DFT results

Task: estimate the SevenNet-0 (machine-learned potential) result for N_O (3-fold site) in Cu2O3Sr (Cmmm) (1 in 18).
Answer: ΔE_sub 3.3 eV